{"formula": "Li2MnCl4", "sg": "Fd-3m", "xc": "r2SCAN+U", "maximum local magnetic moment [Bohr magnetons]": 4.37, "Js [T]": 0.00, "energy advantage of parallel spin alignment over the best alternative arrangement [meV per magnetic atom]": -1}
{"formula": "Tl₃Mg₄Gd", "sg": "P4/mmm", "xc": "r²SCAN", "maximum local magnetic moment [Bohr magnetons]": 7.38, "Js [T]": 0.00, "spin polarization ratio at the Fermi energy (absolute value) [%]": 0.0, "energy advantage of parallel spin alignment over the best alternative arrangement [meV per magnetic atom]": -65.1}
{"formula": "Ir₂MnTi", "sg": "Fm-3m", "xc": "GGA-PBE", "maximum local magnetic moment [Bohr magnetons]": 3.70, "Js [T]": 0.97, "spin polarization ratio at the Fermi energy (absolute value) [%]": 20, "energy advantage of parallel spin alignment over the best alternative arrangement [meV per magnetic atom]": 23}
{"formula": "perovskite VKF₃", "sg": "Pm-3m", "xc": "r²SCAN", "maximum local magnetic moment [Bohr magnetons]": 2.24, "Js [T]": 0.00, "energy advantage of parallel spin alignment over the best alternative arrangement [meV per magnetic atom]": -48}
{"formula": "TiFeCsO₄", "sg": "Pmma", "xc": "r2SCAN+U", "maximum local magnetic moment [Bohr magnetons]": 3.65, "Js [T]": 0.00, "energy advantage of parallel spin alignment over the best alternative arrangement [meV per magnetic atom]": -256}
{"formula": "VFeCu₂O₄", "sg": "C2/m", "xc": "r2SCAN+U", "maximum local magnetic moment [Bohr magnetons]": 3.98, "Js [T]": 0.00, "energy advantage of parallel spin alignment over the best alternative arrangement [meV per magnetic atom]": -13}
{"formula": "OsNiO₄", "sg": "P2/c", "xc": "r²SCAN", "maximum local magnetic moment [Bohr magnetons]": 1.45, "Js [T]": 0.00, "spin polarization ratio at the Fermi energy (absolute value) [%]": 100}
{"formula": "CoTlLiS₂", "sg": "Cccm", "xc": "r²SCAN", "maximum local magnetic moment [Bohr magnetons]": 2.16, "Js [T]": 0.00, "energy advantage of parallel spin alignment over the best alternative arrangement [meV per magnetic atom]": -154}
{"formula": "Be₃NiU₂", "sg": "P6₃/mmc", "xc": "r²SCAN", "remark": "the magnetic order is undecided", "maximum local magnetic moment [Bohr magnetons]": 1.51, "Js [T]": 0.00, "spin polarization ratio at the Fermi energy (absolute value) [%]": 0.0, "energy advantage of parallel spin alignment over the best alternative arrangement [meV per magnetic atom]": -1}
{"formula": "NiOsO₄H", "sg": "Pc", "xc": "r2SCAN+U", "maximum local magnetic moment [Bohr magnetons]": 1.65, "Js [T]": 0.00}
{"formula": "BeCo₂Si", "sg": "P4/mmm", "xc": "r²SCAN", "maximum local magnetic moment [Bohr magnetons]": 0.43, "Js [T]": 0.00, "spin polarization ratio at the Fermi energy (absolute value) [%]": 0.0, "energy advantage of parallel spin alignment over the best alternative arrangement [meV per magnetic atom]": -12}
{"formula": "V₃Cr₂C₂H₄", "sg": "I4/mmm", "xc": "GGA-PBE", "maximum local magnetic moment [Bohr magnetons]": 1.14, "Js [T]": 0.00, "spin polarization ratio at the Fermi energy (absolute value) [%]": 0.0}
{"formula": "Bi₄Na₁₁", "sg": "Pm", "xc": "r²SCAN", "maximum local magnetic moment [Bohr magnetons]": 0.09, "Js [T]": 0.01, "spin polarization ratio at the Fermi energy (absolute value) [%]": 15}
{"formula": "CrAlSc₂O₆", "sg": "R3", "xc": "r2SCAN+U", "maximum local magnetic moment [Bohr magnetons]": 2.38, "Js [T]": 0.00, "energy advantage of parallel spin alignment over the best alternative arrangement [meV per magnetic atom]": -4}
{"formula": "SnCrO₄", "sg": "I4₁md", "xc": "r2SCAN+U", "maximum local magnetic moment [Bohr magnetons]": 1.86, "Js [T]": 0.36, "energy advantage of parallel spin alignment over the best alternative arrangement [meV per magnetic atom]": 23}
{"formula": "Cr₂Ba₂CsF₁₁", "sg": "I4/mmm", "xc": "r²SCAN", "maximum local magnetic moment [Bohr magnetons]": 2.38, "Js [T]": 0.00, "energy advantage of parallel spin alignment over the best alternative arrangement [meV per magnetic atom]": -13}